An O atom (bonded to 2 In and 1 Ga; 2.90 Å from the defect) at an O vacancy holding two H (charge +2; as one H on metal and a hydroxyl; the missing O was bonded to 2 In and 1 Ga; nearest metals Ga at 1.9 Å, In at 2.3 Å, In at 2.3 Å, Ga at 3.6 Å and In at 3.7 Å) in non-crystalline In-Ga oxide of metal composition In:Ga = 1:1 was studied in LAK on r²SCAN geometries (remark: such values missed their lab check; a learned potential made the glass), where its electric quadrupole coupling constant C_Q of the O-17 nucleus equals 4.61 MHz. Within scalar-relativistic PBE0, an isolated pair of neutral La atoms (lowest electronic state found, head-on collision, by centre-of-mass energy) (remark: not checked against measurements) is found to have a minimum interatomic separation R_min in a collision at 1000 eV of 0.747 Å and a minimum interatomic separation R_min in a collision at 3000 eV of 0.538 Å. Within RPBE on rescaled rev-vdW-DF2 geometries, magnesium incorporated at one Si lattice site 0.5 Å beneath the Si-terminated (112) surface of MoSi2 (tetragonal) (remark: the same calculation in rev-vdW-DF2 missed its lab check on pure metals) is found to have an E_f(Mg_Si) with respect to solid Mg and Si of 0.04 eV and a segregation energy relative to the equivalent site 4.4 Å below the surface (negative if this site is favored) of -1.43 eV. The Ge_Ti defect in anatase TiO2 (charge 0, atom: Ti with 6 O at 1.91 to 2.03 Å, 3.0 Å from the defect) was studied in HSE06 ΔSCF on r²SCAN geometries (remark: such values missed their lab check, which had only other elements), where its Ti 2p core-level shift relative to the perfect crystal equals -0.05 eV. ion-pair production in the gas phase (e + WBr2 → WBr⁺ + Br⁻ + e) was studied in B2GP-PLYP-D3(BJ)//ωB97X-D3(BJ) (remark: not checked against measurements), where its thermodynamic threshold energy at 0 K equals 8.49 eV. The Ta_i defect in Si (charge +2, spin 3/2, about Td symmetry, nucleus: Si with 4 Si at 2.35 to 2.36 Å, 9.73 Å from the atom with the most spin, mean of 12 alike) was studied in HSE06 hybrid DFT (remark: sensitive to the k-mesh; the isotropic part lacks core polarization), where its weakest principal silicon-29 hyperfine coupling equals -0.80 MHz, its ²⁹Si hyperfine parameter A2 (principal values ordered by magnitude) equals -0.80 MHz and its silicon-29 hyperfine interaction along the principal axis of strongest coupling equals -1.10 MHz. Er on Y's site in YAG (Y3Al5O12) in Ia-3d was studied in HSE06 hybrid DFT (remark: this charge state isn't settled), where its shortest Er–O bond length, q = +2 equals 2.26 Å, its Er dopant offset from the lattice site at q = +2 equals 0.24 Å, its shortest Er–O bond length, q = 0 equals 2.32 Å and its Er dopant offset from the lattice site at q = 0 equals 0.00 Å. Within PBE0-D3(BJ)//ωB97X-D3(BJ), dissociative ionization of gaseous CCl3Br into CCl3 + Br⁺ + 2 e⁻ by electron impact is found to have a thermodynamic threshold energy at 0 K of 13.88 eV. The reaction O-H* + MoOCl4 → O-MoOCl3* + HCl on a-SiO2 slab with 4.1 surface OH per nm² (10 Pa gas pressure, 1.45 nm² cell) was studied in transition-state theory on ωB97M-V//r²SCAN+rVV10 (remark: r2SCAN+rVV10 missed its lab check on sticking probabilities; one patch of a glass that a learned potential made; the slab has a lower form), where its lg(r_net / s⁻¹) per site, competing pathways excluded, T = 150 °C equals 3.3, its lg(r_net / s⁻¹) per site, competing pathways excluded, T = 250 °C equals 2.4, its lg(r_net / s⁻¹) per site, competing pathways excluded, T = 350 °C equals 1.9 and its lg(r_net / s⁻¹) per site, competing pathways excluded, T = 450 °C equals 1.5. An O atom (in C8H10O2Ru; bonded to C; one of 2 alike) of the adsorbed product of the step Ru(dmbd)(CO)3 → Ru(dmbd)(CO)2* + CO (dmbd = 2,3-dimethylbutadiene) on hydroxylated α-Al2O3 (0001) facet with bridge-bonded OH at a surface concentration of 15.3/nm² (θ = 0.73 nm⁻²) was studied in r²SCAN+rVV10 (remark: the product may have lower forms), where its d_O-C equals 1.16 Å and its vertical offset Δz from the highest non-H atom of the pre-adsorption surface equals 3.1 Å. Within PBEsol at r²SCAN's lattice, the H_i–H_i center in baddeleyite-type HfO2 (charge 0, C1 symmetry, local vibrational mode: the highest of 4, mainly a stretch of H-H) is found to have a harmonic wavenumber of 3983 cm-1. In experiments on Ta3Be2 (P4/mbm), a = 6.5, c = 3.32 Å (U3Si2 type). Ta3Be2 in P4/mbm was studied in DFT (PBEsol), where its unit-cell edge length a equals 6.446 Å and its cell parameter along the c axis equals 3.3225 Å.